[Ce(C6H5O7)(OH)(H2O)4] (solvent: water), square antiprismatic, singlet, ligand bound by 1 alcohol O and 2 carboxyl O, protonated at carboxyl O; ligand, in any protonation state: citrate by B3LYP-D4/C-PCM with no outer waters => O-H bond length of the most positive H 0.971 Å, zero-point energy 586.5 kJ/mol, coordination number of Ce 8
[TeF3(OH)] (solvent: water), disphenoidal geometry, multiplicity 1 by B3LYP-D4/C-PCM with no outer waters => O-H bond length of the most positive H 0.978 Å, zero-point energy 49.3 kJ/mol, coordination number of Te 4
Ce(C2H4NO2)(H2O)6²⁺ (aq), dodecahedral, doublet, ligand bound by 1 O on N and 1 carbonyl O, protonated at amide N; ligand, in any protonation state: acetohydroxamate by B3LYP-D4/C-PCM with no outer waters => O-H bond length of the most positive H 0.971 Å, zero-point energy 546.4 kJ/mol, coordination number of Ce 8
aqueous [WO(C6H4O2)(OH)(H2O)2], distorted octahedral, doublet, ligand bound by 2 phenolic O; ligand, in any protonation state: catecholate by B3LYP-D4/C-PCM with no outer waters => O-H bond length of the most positive H 0.973 Å, zero-point energy 401.5 kJ/mol, coordination number of W 6
[Sc(C3H2O4)2(H2O)2]- in aqueous media, octahedral, singlet, ligand bound by 4 carboxyl O; ligand, in any protonation state: malonate by B3LYP-D4/C-PCM with no outer waters => O-H bond length of the most positive H 0.971 Å, zero-point energy 409.8 kJ/mol, coordination number of Sc 6
[TiCl3(OH)(H2O)2]- in aqueous media, octahedral, spin multiplicity 2 by B3LYP-D4/C-PCM with no outer waters => O-H bond length of the most positive H 0.971 Å, zero-point energy 167.4 kJ/mol, coordination number of Ti 6
aqueous [FeBr(H2O)5]⁺, octahedral, quintet by B3LYP-D4/C-PCM with no outer waters => O-H bond length of the most positive H 0.971 Å, zero-point energy 318.6 kJ/mol, coordination number of Fe 6
aqueous [Mg(C6H5O7)(OH)(H2O)2]²⁻ ion, octahedral, singlet, ligand bound by 1 alcohol OH and 2 carboxyl O, protonated at coordinated alcohol O; ligand, in any protonation state: citrate by B3LYP-D4/C-PCM with no outer waters => O-H bond length of the most positive H 0.970 Å, zero-point energy 467.3 kJ/mol, coordination number of Mg 6
[Sn(NO3)2(H2O)2] (solvent: water), roughly pentagonal pyramidal, singlet, ligand bound by 4 O; ligand, in any protonation state: nitrate by B3LYP-D4/C-PCM with no outer waters => O-H bond length of the most positive H 0.972 Å, zero-point energy 205.3 kJ/mol, coordination number of Sn 6
Pd(C3H4N2)2(H2O)2²⁺ (aq), square planar, singlet, ligand bound by 2 ring N, protonated at ring N ×2; ligand, in any protonation state: imidazole by B3LYP-D4/C-PCM with no outer waters => O-H bond length of the most positive H 0.974 Å, zero-point energy 520.9 kJ/mol, coordination number of Pd 4
Au(C2H6NO)(H2O)2²⁺ (aq), square planar, singlet, ligand bound by 1 alcohol O and 1 amine N; ligand, in any protonation state: ethanolamine by B3LYP-D4/C-PCM with no outer waters => O-H bond length of the most positive H 0.977 Å, zero-point energy 374.6 kJ/mol, coordination number of Au 4
Sc(NH2O)(H2O)5²⁺ (aq), distorted pentagonal bipyramidal, singlet, ligand bound by 1 O on N and 1 amine N; ligand, in any protonation state: hydroxylamine by B3LYP-D4/C-PCM with no outer waters => O-H bond length of the most positive H 0.971 Å, zero-point energy 398.8 kJ/mol, coordination number of Sc 7